BaCu2Ge in Pmmn was studied in r²SCAN, where its density equals 6.44 g/cm³, its energy above competing phases equals 56 meV/atom, its cohesive energy equals 3.73 eV/atom and its states at Fermi level equals 0.25 per eV per atom.
NbFeSb in F-43m was studied in r²SCAN, where its density equals 8.64 g/cm³, its energy above competing phases equals -17 meV/atom and its cohesive energy equals 4.79 eV/atom.